Computed values

When Bi at the Te position (BiTe) (10-fold site) in La$_2$STe$_2$ (Cmc2$_1$, no. 36) (1 out of 12) is calculated with r²SCAN, the calculated widest band gap in the vicinity of the Fermi level is 0.668 eV and the calculated energy of the lowest unoccupied state relative to the highest occupied state is 0.668 eV.

We ran r2SCAN+SOC on La at the Y position (LaY) in YZrZn$_2$ (Fm-3m, no. 225) (1 out of 8) and found that its electronic DOS in a window of about ±0.4 eV centered on the Fermi energy is 0.851 states/eV per atom.

We ran r²SCAN on Y$_3$Ni$_2$Au$_2$ (P-1, no. 2) and found that its electronic DOS in a window of about ±0.4 eV centered on the Fermi energy is 0.632 states/eV per atom.

We ran SevenNet-0 (machine-learned potential) on the (11-20) surface of Nb4AlC2P (P-6m2) (6.4 Å film) and found that its surface energy γ is 2.20 J/m2.

We ran HSE06 on a neutral In vacancy in Ti3InO (Cmcm) (30-atom cell, from the pure elements) (remark: doubtful: it includes the strain energy of another functional's geometry) and found that its formation energy is 2.64 eV.

When Cd at the Mg position (CdMg) in MgIn$_7$ (Fm-3m, no. 225) (1 out of 4) is calculated with AM05 (remark: doubtful: it includes the strain energy of another functional's geometry), the substitution energy is 0.35 eV.

We ran r²SCAN on a neutral Pd monovacancy (VPd) in Sr$_2$PdAl (R3m, no. 160) (periodic cell with 28 atoms) and found that its mean radial displacement of the defect's first coordination shell (positive outward) is 0.142 angstrom and its largest displacement of a host atom is 0.143 angstrom.

We ran r²SCAN on the (110) surface of Rh2NiAl (Fm-3m) (4.2 Å film) and found that its WF is 4.75 eV.

When Mg$_3$CTe (Pm-3m, no. 221) is calculated with PBEsol, the average volume per atom is 17.7 Å³/atom.

When Nb$_3$Ru (0 0 1) (Cmcm, no. 63) (9.0 Å thick) is calculated with MS-B86bl, the WF is 4.24 eV.

When Y$_2$ZrN$_3$ (10-10) (P-3m1, no. 164) (5.8 Å thick) is calculated with vdW-DF3-opt2, the WF is 3.42 eV.

When a neutral Ti vacancy in TiIrGe (P-62c) (36-atom cell) is calculated with r²SCAN, the mean radial displacement of the defect's first coordination shell (positive outward) is -0.026 angstrom and the largest displacement of a host atom is 0.188 angstrom.

When N at the S position (NS) (site 3 of 4) in LiMoS$_2$ (P-1, no. 2) (1 out of 24) is calculated with PET-OMat-S (machine-learned potential), the substitution energy is 1.69 eV.

When Zr$_2$V$_3$Al (R-3m, no. 166) is calculated with LAK, the electronic DOS in a window of about ±0.4 eV centered on the Fermi energy is 1.467 states/eV per atom.

We ran PET-OMAD-S (machine-learned potential) on TiW8 (I4/mmm) and found that its average volume per atom is 15.7 Å³/atom.

When BaMgGa$_3$ (1 0 0) (I-4m2, no. 119) (11.3 Å thick) is calculated with r²SCAN, the surface energy γ is 0.83 J/m2.

We ran PBEsol+DMFT on ZrTiFe$_2$ (P4/mmm, no. 123) and found that its highest long-lived on-site d-electron moment in the paramagnetic (PM) phase is 0.212 μB, its instantaneous d-shell moment (maximum over sites) is 1.695 μB and its mass enhancement factor is 1.358.

When Nb$_6$Mo$_5$Cu (0 0 1) (Immm, no. 71) (20.2 Å thick) is calculated with PBEsol, the electronic DOS in a window of about ±0.2 eV centered on the Fermi energy is 0.808 states/eV per atom.

When Al at the Zn position (AlZn) (site 2 of 3) in Ca$_6$Zn$_5$Ga (C2/m, no. 12) (1 out of 15) is calculated with HSE06, the electronic DOS in a window of about ±0.4 eV centered on the Fermi energy is 0.488 states/eV per atom.

When NaLiPb$_2$S$_3$ (Cm, no. 8) is calculated with GAM, the E$_f$ is -0.66 eV/atom.

When Pd$_4$Ag$_5$ (0 0 1) (I4/mmm, no. 139) (4.0 Å thick) is calculated with r²SCAN (remark: doubtful: the k-mesh, or the interpolation on it, may be too coarse), the WF is 4.61 eV.

We ran HISS on a neutral Lu vacancy in Lu2Ge2O7 (C2/m) (33-atom cell) and found that its calculated widest band gap in the vicinity of the Fermi level is 3.285 eV, its calculated energy of the lowest unoccupied state relative to the highest occupied state is 0.149 eV, its net spin magnetisation per cell is 3 μB and its largest local magnetic moment (spin contribution) is 0.667 μB.

When Cu$_2$Ge$_3$O$_8$ (1 0 0) (C2/m, no. 12) (14.4 Å thick) is calculated with HSE06 (remark: not the ground state), the surface energy γ is 0.55 J/m2.

We ran optB88-vdW on the (11-20) surface of SrGeF6 (R-3m) (10.7 Å film) and found that its calculated VBM–CBM gap is 5.06 eV.